{"compound": "amorphous HfO2 with 6.7 OH/nm²", "system": "reaction Hf(NMe2)4 → HfC8H24N4(H)* (in which the surface's O-H bond parts, with what it took from the surface in brackets; Hf(NMe2)4 = tetrakis(dimethylamido)hafnium) at a full inhibitor layer of trimethoxy(propyl)silane (bound by Si(nPr)(OMe)3 + H* → SiC5H13O2* + CH4O; 2.5 per nm²), less one molecule per cell,, supercell area 1.19 nm², p_gas = 10 Pa", "method": "transition-state theory on rev-vdW-DF2//r²SCAN+rVV10", "remark": "not checked against measurements; one patch of a glass that a learned potential made; the product can fall back, so it assumes a further step that takes 1 s; with estimated vibrations", "base-10 logarithm of the per-site net rate in s⁻¹ at 150 °C, assuming no competing reactions": -15.2, "base-10 logarithm of the per-site net rate in s⁻¹ at 250 °C, assuming no competing reactions": -16.3, "base-10 logarithm of the per-site net rate in s⁻¹ at 350 °C, assuming no competing reactions": -17.0}
{"compound": "a-InGaZnO4", "system": "O atom (neighbours Ga at 1.85 Å (which has 4 O), Ga at 1.89 Å (4 O), Zn at 1.93 Å (4 O); 3.27 Å from the defect) at an O vacancy (charge +2; the missing O was bonded to 2 In and 1 Zn; nearest metals In at 2.2 Å, Ga at 2.4 Å, Zn at 2.7 Å, Ga at 3.0 Å and In at 3.0 Å)", "method": "HSE06 ΔSCF on r²SCAN geometries", "remark": "not checked against measurements; a learned potential made the glass; without the cell's charged background, about 0.2 eV higher per unit of positive charge", "O 1s chemical shift in binding energy, referenced to the average of all O sites in the defect-free film [eV]": 0.14}
{"compound": "acetic acid adsorbed on dried amorphous SiO2, with strained, exposed Si and 1.4 free OH per nm²", "system": "coverage 0.69 per nm², intact", "method": "RPA@PBEsol//r²SCAN+rVV10", "remark": "the same calculation in CCSD(T)-corrected RPA+rSE missed its lab check; one small patch, and a learned potential made the glass; the surface is metastable, as it has a lower form; at best metastable, as a reacted form is lower in r2SCAN+rVV10", "E_ads (negative for stable adsorption) [eV]": -1.29}
{"compound": "substitutional F on the O site in amorphous In-Zn-O (In:Zn = 1:2)", "system": "O site initially coordinated by four In (2.11, 2.13, 2.26, 2.32 Å), Fermi level at the CBM, chemical potentials from ½F2 and ½O2", "method": "DFT-r2SCAN", "remark": "a learned potential made the glass; not checked against measurements; one site in one model; includes a lasting rearrangement of the glass", "E_form, charge state +1 [eV]": -1.25}
{"compound": "the reaction CHCCHCC* → CCCHCC* + H* on Al/Co-terminated CoAl(110)", "method": "harmonic transition-state theory on RPBE//rev-vdW-DF2", "decadic logarithm of the forward rate coefficient in s⁻¹ at 200 °C": 3.0, "decadic logarithm of the forward rate coefficient in s⁻¹ at 300 °C": 4.8, "decadic logarithm of the forward rate coefficient in s⁻¹ at 400 °C": 6.1, "300 °C reverse rate constant per site at unit coverages, log10(k/s⁻¹)": 5.6}
{"compound": "indium and niobium co-doped tetragonal-phase ZrO2 (P42/nmc), at 3.12% and 3.12% of cation sites, respectively", "system": "fully relaxed Zr30InNbO64 supercell, one special quasi-random structure", "method": "r²SCAN+rVV10", "effective number of nearest neighbors of In": 6.1, "average bond length lav of In [Å]": 2.182, "effective number of nearest neighbors of Zr": 6.6, "average bond length lav of Zr [Å]": 2.153, "effective number of nearest neighbors of Nb": 4.3, "average bond length lav of Nb [Å]": 1.925}
{"compound": "reaction 2/3 AlH3(N(CH3)3)(g) + 1/2 [NiCl2]2(g) → Ni(s) + 2/3 AlCl3(g) + 2/3 N(CH3)3(g) + H2(g)", "method": "rev-vdW-DF2", "remark": "this method missed its lab check, putting depositions too far uphill", "ΔE_elec of reaction [eV]": -2.88, "reaction free energy ΔG(T = 200 °C, pi = 1 bar for each gas) [eV]": -3.44, "reaction free energy ΔG(T = 300 °C, pi = 1 bar for each gas) [eV]": -3.55, "reaction free energy ΔG(T = 400 °C, pi = 1 bar for each gas) [eV]": -3.65}
{"compound": "gas-phase reaction Hf(OH)(OMe)3 → Hf(OH)(OMe)2 + OMe", "method": "ωB97M(2)//PBE0-D3(BJ)", "remark": "not checked against measurements", "BDE at 298 K [kJ/mol]": 485.2}
{"compound": "formation of [Zr(OH)6]²⁻(aq) and H⁺(aq) from [Zr(OH)5(H2O)]⁻(aq)", "method": "r²SCAN-D4/SMD//B3LYP-D4 with no outer waters and a literature proton hydration energy", "remark": "the same calculation in ωB97M-V/SMD missed its lab check; the method's mean absolute error on like measurements is 4.0 log units", "−log Ka at 25 °C": 15.1}
{"compound": "interstitial H near the Si4O5N2/Si(001) interface", "system": "0.9 Å into the Si from interface 2, bonded to 1 N at charge +1, bonded to 1 Si at charge -1, Fermi level at the VBM of Si, against H2 molecules", "method": "HISS", "remark": "one site in one model; its depth differs with its charge; not checked against measurements", "E_form(q = -1) [eV]": 2.42}
{"compound": "60° (1 2 0)/(-1 5 0) asymmetric grain boundary in C54-TiSi2", "system": "a < b < c setting", "method": "PBEsol + Landauer transport", "remark": "the same calculation in r2SCAN missed its lab check on pure metals' clean boundaries", "specific resistance [fΩ m²]": 1.96, "mean reflection coefficient for electrons arriving from the (1 2 0) grain [%]": 55.6, "mean reflection coefficient for electrons arriving from the (-1 5 0) grain [%]": 54.1, "Landauer conductance per unit area [×10¹⁵ S/m²]": 0.2800}
{"compound": "4H-SiC", "space_group": "P63mc", "system": "Ti on Si's site next to interstitial C, 4H polytype, charge 0, Cs symmetry", "method": "RPBE at r²SCAN's lattice", "length of the defect's C-C bond [Å]": 1.353}